Simulation summary

crystal, space group, system, method, "avg. 1NN radial relaxation around the defect (+ outward, − inward) [Å]", maximum atomic displacement in the host lattice [Å]
La3RhPt2Sn3, P31m, "neutral Sn vacancy, 27-atom cell", DFT-r2SCAN, 0.026, 0.216